Formula; System; Functional; Remark; Result
HfO2(-111) (monoclinic, chlorinated surface, 9.2 Cl/nm²); ligand transfer Cl* + HBr → Br* + HCl, which hands Br to a top Hf atom (originally bonded to 4 O and 3 Cl), 1.31 nm^2 surface supercell; transition-state theory on rev-vdW-DF2//r²SCAN+rVV10; "r2SCAN+rVV10 missed its lab check on barriers; a lower path may exist; includes the strain of a crowded layer"; "log10 of the rate of crossing the barrier in s⁻¹ (from the gas at 1 Torr, per free site, 150 °C) -12.6; log10 of the rate of crossing the barrier in s⁻¹ (from the gas at 1 Torr, per free site, 250 °C) -9.7; log10 of the rate of crossing the barrier in s⁻¹ (from the gas at 1 Torr, per free site, 350 °C) -7.8; log10 of the rate constant of crossing the barrier in s⁻¹ (from the adsorbed state, 150 °C) -5.1; log10 of the rate constant of crossing the barrier in s⁻¹ (from the adsorbed state, 250 °C) -2.0; log10 of the rate constant of crossing the barrier in s⁻¹ (from the adsorbed state, 350 °C) 0.2"
α-Al2O3(0001), hydroxylated, 15.3 bridging OH groups/nm²; "reaction (O)2Al(OiPr)* + H2O → (O)2Al(OH)* + iPrOH (co-reactant's ligand exchange; following O-H* + AlMe2(OiPr) → O-AlMe(OiPr)* + CH4 and then O-H* + O-AlMe(OiPr)* → (O)2Al(OiPr)* + CH4; the grafted Al is bonded to two O and one OH of the surface), periodic surface cell, 1.37 nm²"; transition-state theory on rev-vdW-DF2//r²SCAN+rVV10; "r2SCAN+rVV10 missed its lab check on barriers; the products lie above the transition state"; "log10 of the rate of crossing the barrier in s⁻¹ (from the gas at 1 Torr, per free site, 100 °C) 1.1; log10 of the rate of crossing the barrier in s⁻¹ (from the gas at 1 Torr, per free site, 200 °C) 1.2; log10 of the rate of crossing the barrier in s⁻¹ (from the gas at 1 Torr, per free site, 300 °C) 1.3; log10 of the rate of crossing the barrier in s⁻¹ (from the gas at 1 Torr, per free site, 400 °C) 1.4; log10 of the rate constant of crossing the barrier in s⁻¹ (from the adsorbed state, 100 °C) 3.4; log10 of the rate constant of crossing the barrier in s⁻¹ (from the adsorbed state, 200 °C) 5.3"
α-cristobalite SiO2(101) with 4.9 single silanols per nm²; "reaction B-O-H* + TiCl4 → B-O-TiCl3* + HCl (next cycle's ligand exchange; following O-H* + BCl3 → O-BCl2* + HCl and then O-BCl2* + H2O → O-BCl(OH)* + HCl and then O-BCl(OH)* + H2O → O-B(OH)2* + HCl; the grafted B is bonded to one O of the surface), 1.63 nm² cell"; transition-state theory on RPBE//r²SCAN+rVV10; r2SCAN+rVV10 missed its lab check on barriers; "log10 of the rate of crossing the barrier in s⁻¹ (from the gas at 1 Torr, per free site, 100 °C) -16.7; log10 of the rate of crossing the barrier in s⁻¹ (from the gas at 1 Torr, per free site, 200 °C) -13.0; log10 of the rate of crossing the barrier in s⁻¹ (from the gas at 1 Torr, per free site, 300 °C) -10.6; log10 of the rate of crossing the barrier in s⁻¹ (from the gas at 1 Torr, per free site, 400 °C) -8.9"
C(100)-(2×1):H diamond with one H per dimer C; etch step (*C)2(*CH)CH + CH3(g) → (*C)2(*CH)C• + CH4(g) (CH3• taking H), supercell cross-section 1.01 nm²; transition-state theory on HSE06-D3(BJ)//r²SCAN+rVV10 with a ωB97M-V cluster correction; "r2SCAN+rVV10 missed its lab check on barriers; semilocal DFT tends to lower or remove radicals' barriers"; "log10 of the rate of crossing the barrier in s⁻¹ (from the gas at 1 Torr, per free site, 25 °C) -4.3; log10 of the rate of crossing the barrier in s⁻¹ (from the gas at 1 Torr, per free site, 250 °C) -0.9; log10 of the rate of crossing the barrier in s⁻¹ (from the gas at 1 Torr, per free site, 600 °C) 1.1; log10 of the rate constant of crossing the barrier in s⁻¹ (from the adsorbed state, 25 °C) 1.7"
slab of Si(111) whose top-layer atoms are each capped with one H; etch step (*Si)3Si(OCH3) + H2O(g) → (*Si)2Si(OCH3)(OH) + *SiH (H2O breaking the Si-Si back bond), supercell cross-section 1.15 nm²; transition-state theory on HSE06-D3(BJ)//r²SCAN+rVV10 with a CCSD(T) cluster correction; r2SCAN+rVV10 missed its lab check on barriers; "log10 of the rate of crossing the barrier in s⁻¹ (from the gas at 1 Torr, per free site, 25 °C) -28.8; log10 of the rate of crossing the barrier in s⁻¹ (from the gas at 1 Torr, per free site, 250 °C) -15.4; log10 of the rate of crossing the barrier in s⁻¹ (from the gas at 1 Torr, per free site, 600 °C) -8.1; log10 of the rate constant of crossing the barrier in s⁻¹ (from the adsorbed state, 25 °C) -23.1; log10 of the rate constant of crossing the barrier in s⁻¹ (from the adsorbed state, 250 °C) -8.5"
H-saturated 3C-SiC(001) (2×1) surface; reaction SiH3(g) + H* → SiH4(g) (abstraction by a radical) at a surface Si atom, periodic surface cell, 1.52 nm²; transition-state theory on RPBE//r²SCAN+rVV10; "r2SCAN+rVV10 missed its lab check on barriers; a barrierless path may exist"; "log10 of the rate of crossing the barrier in s⁻¹ (from the gas at 1 Torr, per free site, 1100 °C) 3.7; log10 of the rate of crossing the barrier in s⁻¹ (from the gas at 1 Torr, per free site, 1350 °C) 3.9; log10 of the rate of crossing the barrier in s⁻¹ (from the gas at 1 Torr, per free site, 1600 °C) 4.1"
LaF3(0001) slab; ligand transfer F* + CCl4 → Cl* + CFCl3, which hands Cl to a top La atom (originally bonded to 9 F), 1.33 nm^2 surface supercell; transition-state theory on HSE06-D3(BJ)//r²SCAN+rVV10; "r2SCAN+rVV10 missed its lab check on barriers; a lower path may exist; other bonds change too"; "log10 of the rate of crossing the barrier in s⁻¹ (from the gas at 1 Torr, per free site, 150 °C) -13.0; log10 of the rate of crossing the barrier in s⁻¹ (from the gas at 1 Torr, per free site, 250 °C) -10.0; log10 of the rate of crossing the barrier in s⁻¹ (from the gas at 1 Torr, per free site, 350 °C) -8.0; log10 of the rate constant of crossing the barrier in s⁻¹ (from the adsorbed state, 150 °C) -8.5; log10 of the rate constant of crossing the barrier in s⁻¹ (from the adsorbed state, 250 °C) -4.4; log10 of the rate constant of crossing the barrier in s⁻¹ (from the adsorbed state, 350 °C) -1.5"
bare m-ZrO2(001) surface; etch step CHF3(g) → CF2 (near the surface, with no covalent bond to it) + F (on 2 Zr) + H (on 1 O) (CHF3 breaking its C-F bond), 1.07 nm^2 surface supercell; transition-state theory on RPBE//r²SCAN+rVV10; "not checked against measurements; other bonds change too; the surface is metastable, as it has a lower form"; "log10 of the rate of crossing the barrier in s⁻¹ (from the gas at 1 Torr, per free site, 25 °C) -13.9; log10 of the rate of crossing the barrier in s⁻¹ (from the gas at 1 Torr, per free site, 250 °C) -7.2; log10 of the rate of crossing the barrier in s⁻¹ (from the gas at 1 Torr, per free site, 600 °C) -3.4"
hydroxylated hexagonal La2O3(0001), with 10.0 OH per nm²; "reaction O-ZrCl3* + H2O → O-ZrCl2(OH)* + HCl (co-reactant's ligand exchange; following O-H* + ZrCl4 → O-ZrCl3* + HCl; the grafted Zr is bonded to one O and two OH of the surface), 1.20 nm² cell"; transition-state theory on ωB97M-V//r²SCAN+rVV10; "r2SCAN+rVV10 missed its lab check on barriers; the barrier may be largely the molecule's release from another site; the products lie above the transition state"; "log10 of the rate of crossing the barrier in s⁻¹ (from the gas at 1 Torr, per free site, 200 °C) 2.1; log10 of the rate of crossing the barrier in s⁻¹ (from the gas at 1 Torr, per free site, 300 °C) 2.4; log10 of the rate of crossing the barrier in s⁻¹ (from the gas at 1 Torr, per free site, 400 °C) 2.5; log10 of the rate constant of crossing the barrier in s⁻¹ (from the adsorbed state, 100 °C) 1.4; log10 of the rate constant of crossing the barrier in s⁻¹ (from the adsorbed state, 200 °C) 4.1; log10 of the rate constant of crossing the barrier in s⁻¹ (from the adsorbed state, 300 °C) 5.9"
H:Si(001)-2×1; "reaction GeH3SiH3(g) + H* → GeH3* + SiH4(g) (exchange with a surface group; the molecule's Ge atom gives one of its own H atoms to the leaving group, and takes the surface's) at a surface Ge atom next to Si, slab area 2.36 nm² per cell"; transition-state theory on HSE06-D3(BJ)//r²SCAN+rVV10 with a ωB97M-V cluster correction; not checked against measurements; "log10 of the rate of crossing the barrier in s⁻¹ (from the gas at 1 Torr, per free site, 400 °C) -5.8; log10 of the rate of crossing the barrier in s⁻¹ (from the gas at 1 Torr, per free site, 600 °C) -3.7; log10 of the rate of crossing the barrier in s⁻¹ (from the gas at 1 Torr, per free site, 800 °C) -2.3; log10 of the rate of crossing the barrier in s⁻¹ (from the gas at 1 Torr, per free site, 1000 °C) -1.4; log10 of the rate constant of crossing the barrier in s⁻¹ (from the adsorbed state, 400 °C) 1.9; log10 of the rate constant of crossing the barrier in s⁻¹ (from the adsorbed state, 600 °C) 4.6"
amorphous Si2N2O with 1.7 NH2, 3.4 OH and 3.4 NH per nm²; etch step (*N)(*O)2Si(OH) + H2O(g) → (*O)2Si(OH)2 + *NH (H2O breaking the Si-N back bond, with a neighbouring group of the surface as the proton's relay), at the Si that starts bonded to O at 1.62, O at 1.63, O at 1.63 and N at 1.71 Å, whose 1.71 Å bond breaks, 1.18 nm² cell; transition-state theory on rev-vdW-DF2//r²SCAN+rVV10; "r2SCAN+rVV10 missed its lab check on barriers; a higher saddle may lie on the way; a lower path may exist; its edge-sharing tetrahedra may be unusually reactive; one patch of a glass that a learned potential made; one site of one small amorphous model; the surface is metastable, as it has a lower form"; "log10 of the rate of crossing the barrier in s⁻¹ (from the gas at 1 Torr, per free site, 250 °C) -1.7; log10 of the rate of crossing the barrier in s⁻¹ (from the gas at 1 Torr, per free site, 600 °C) -0.6; log10 of the rate constant of crossing the barrier in s⁻¹ (from the adsorbed state, 25 °C) -6.9; log10 of the rate constant of crossing the barrier in s⁻¹ (from the adsorbed state, 250 °C) 1.3; log10 of the rate constant of crossing the barrier in s⁻¹ (from the adsorbed state, 600 °C) 5.6"
clean AlAs(001)-c(4×4)β; reaction GaCl3(g) → GaCl2* + Cl* (dissociative adsorption) at the two atoms of one dimer (bare As and bare As), the dimer is the middle one of its block, 1.28 nm² cell; transition-state theory on HSE06-D3(BJ)//r²SCAN+rVV10; r2SCAN+rVV10 missed its lab check on barriers; "log10 of the rate of crossing the barrier in s⁻¹ (from the gas at 1 Torr, per free site, 400 °C) -2.2; log10 of the rate of crossing the barrier in s⁻¹ (from the gas at 1 Torr, per free site, 550 °C) -1.4; log10 of the rate of crossing the barrier in s⁻¹ (from the gas at 1 Torr, per free site, 700 °C) -0.8; log10 of the rate constant of crossing the barrier in s⁻¹ (from the adsorbed state, 400 °C) 0.9; log10 of the rate constant of crossing the barrier in s⁻¹ (from the adsorbed state, 550 °C) 3.1; log10 of the rate constant of crossing the barrier in s⁻¹ (from the adsorbed state, 700 °C) 4.6"
bare (110) facet of InP; etch step CF4(g) → CF3 (on 1 P) + F (on 1 In) (CF4 breaking its C-F bond), 1.47 nm^2 surface supercell; transition-state theory on r²SCAN+rVV10; not checked against measurements; "log10 of the rate of crossing the barrier in s⁻¹ (from the gas at 1 Torr, per free site, 25 °C) -33.9; log10 of the rate of crossing the barrier in s⁻¹ (from the gas at 1 Torr, per free site, 250 °C) -18.0; log10 of the rate of crossing the barrier in s⁻¹ (from the gas at 1 Torr, per free site, 600 °C) -9.4; log10 of the rate constant of crossing the barrier in s⁻¹ (from the adsorbed state, 25 °C) -27.6; log10 of the rate constant of crossing the barrier in s⁻¹ (from the adsorbed state, 250 °C) -10.4; log10 of the rate constant of crossing the barrier in s⁻¹ (from the adsorbed state, 600 °C) -1.2"
hydroxylated β-Ga2O3 substrate, (010) face, OH site density 5.8 nm^-2 (terminal) and 5.8 nm^-2 (bridging); "reaction O-InMe(dmp)* + H2O → O-In(OH)(dmp)* + CH4 (co-reactant's ligand exchange; following O-H* + InMe2(dmp) → O-InMe(dmp)* + CH4; the grafted In is bonded to two OH of the surface; dmp = 3-dimethylaminopropyl), periodic surface cell, 1.37 nm²"; transition-state theory on rev-vdW-DF2//r²SCAN+rVV10; "r2SCAN+rVV10 missed its lab check on barriers; a higher saddle may lie on the way; the barrier may be largely the molecule's release from another site"; "log10 of the rate of crossing the barrier in s⁻¹ (from the gas at 1 Torr, per free site, 100 °C) -7.0; log10 of the rate of crossing the barrier in s⁻¹ (from the gas at 1 Torr, per free site, 200 °C) -5.3; log10 of the rate of crossing the barrier in s⁻¹ (from the gas at 1 Torr, per free site, 300 °C) -4.2; log10 of the rate of crossing the barrier in s⁻¹ (from the gas at 1 Torr, per free site, 400 °C) -3.4; log10 of the rate constant of crossing the barrier in s⁻¹ (from the adsorbed state, 100 °C) -4.2; log10 of the rate constant of crossing the barrier in s⁻¹ (from the adsorbed state, 200 °C) -0.8"
β-Si3N4(0001) with 6.0 NH2 and 6.0 NH per nm²; "reaction B-N-H* + SiH2Cl2 → B-N-SiH2Cl* + HCl (next cycle's ligand exchange; following N-H* + BCl3 → N-BCl2* + HCl and then N-BCl2* + NH3 → N-BCl(NH2)* + HCl and then N-BCl(NH2)* + NH3 → N-B(NH2)2* + HCl; the grafted B is bonded to one NH of the surface), 1.50 nm² cell"; transition-state theory on rev-vdW-DF2//r²SCAN+rVV10; "r2SCAN+rVV10 missed its lab check on barriers; the products lie above the transition state"; "log10 of the rate of crossing the barrier in s⁻¹ (from the gas at 1 Torr, per free site, 100 °C) 2.0; log10 of the rate of crossing the barrier in s⁻¹ (from the gas at 1 Torr, per free site, 200 °C) 1.7; log10 of the rate of crossing the barrier in s⁻¹ (from the gas at 1 Torr, per free site, 300 °C) 1.6; log10 of the rate of crossing the barrier in s⁻¹ (from the gas at 1 Torr, per free site, 400 °C) 1.5; log10 of the rate constant of crossing the barrier in s⁻¹ (from the adsorbed state, 100 °C) 6.5; log10 of the rate constant of crossing the barrier in s⁻¹ (from the adsorbed state, 200 °C) 7.8"
H-covered AlN(000-1) surface; reaction GaH(g) + H* → GaH2* (insertion in a surface bond) at a surface N atom, H on 3 of every 4 surface atoms, 1.00 nm² slab cell; transition-state theory on RPBE//r²SCAN+rVV10; not checked against measurements; "log10 of the rate of crossing the barrier in s⁻¹ (from the gas at 1 Torr, per free site, 1100 °C) 1.7; log10 of the rate of crossing the barrier in s⁻¹ (from the gas at 1 Torr, per free site, 1350 °C) 2.0; log10 of the rate of crossing the barrier in s⁻¹ (from the gas at 1 Torr, per free site, 1600 °C) 2.3; log10 of the rate constant of crossing the barrier in s⁻¹ (from the adsorbed state, 1100 °C) 9.0; log10 of the rate constant of crossing the barrier in s⁻¹ (from the adsorbed state, 1350 °C) 9.7; log10 of the rate constant of crossing the barrier in s⁻¹ (from the adsorbed state, 1600 °C) 10.2"